Formula  Space group  Method  Remark  ΔH_f [eV atom⁻¹]  experimental value
In2Ga2AsP3  Pmm2  DFT (r2SCAN)  -  -0.4  -
intermetallic AuSn2In  I-4m2  optB88-vdW  -  0.0  -
intermetallic Mo3Nb3Pt2  R32  SevenNet-0 (machine-learned potential)  -  -0.4  -
ZnIn2SnP4 (zinc indium tin phosphide)  I-42m  DFT (r2SCAN)  -  -0.3  -
NbW3  Pm-3n  RPA@r2SCAN  -  0.2  -
Rb3Cr3Se2S4  P1  MS-B86bl  doubtful: it includes the strain energy of another functional's geometry  -0.9  -
CsO2F2  C2/m  AM05  -  -1.2  -
Na3H2F  I4/mmm  DFT (r2SCAN)  -  -1.2  -
W2N  Pmmn  hybrid DFT (HSE06)  -  -0.1  W2N (Fm-3m): formation enthalpy = -71.9 kJ/mol, or -0.248 eV/atom
intermetallic Sc2PdAu3  P4mm  hybrid DFT (HSE06)  -  -0.9  -
Ca2AlTaO6  R-3  r2SCAN+D3(BJ)-ATM  -  -3.4  -
PbH2CdO2Cl2  P3m1  mBEEF  -  -1.2  -
MgTa2C (magnesium tantalum carbide)  R3m  DFT (r2SCAN)  -  -0.4  -
Mn2AlB2 MAB phase  Cmmm  MACE-MPA-0 (machine-learned potential)  -  -0.5  -
NbPdSi (niobium palladium silicide)  Pnma  DFT-LDA  doubtful: it includes the strain energy of another functional's geometry  -0.8  -
GaScInN3 (gallium scandium indium nitride)  P2/m  AM05  doubtful: it includes the strain energy of another functional's geometry  -0.7  -
intermetallic Rh3Cu2In  P4/mmm  DFT-LDA  doubtful: it includes the strain energy of another functional's geometry  0.0  -
CsRb2BiF6 (cesium rubidium bismuth fluoride)  R3  r2SCAN+rVV10  -  -2.9  -
intermetallic La4Pt  P2/m  PET-OMat-S (machine-learned potential)  -  -0.4  -
PtB2O4  C2/c  DFT (r2SCAN)  -  -1.7  -
YCr2Ga2C (yttrium chromium gallium carbide)  P4/mmm  DFT-LDA  -  -0.4  -
intermetallic CaPdAg4  F-43m  DFT-LDA  -  -0.2  -
AgNaCdSiS4  I-4  hybrid DFT (HSE06)  -  -0.8  -
ordered K0.5Li0.5BeSb  P-3m1  DFT-LDA  doubtful: it includes the strain energy of another functional's geometry  -0.3  -